DFT results

crystal & space group & system & functional & remark & result \\
\hline
In2Al3Sb5 & Cm & neutral vacancy on the Sb sublattice (site 3 of 5), 30 atoms per supercell & PBE+D3(BJ) & - & calculated gap between filled and empty levels 0.000 eV \\
Ta2O5 & Cmmm & N substituting for O (site 3 of 3), on 1 of 20 sublattice sites & r2SCAN+D3(BJ) & doubtful: it includes the strain energy of another functional's geometry & substitution energy 4.68 eV \\